First-principles data

Mg6Cu2In (P-62m) by r2SCAN => volume per atom 19.2 Å^3/atom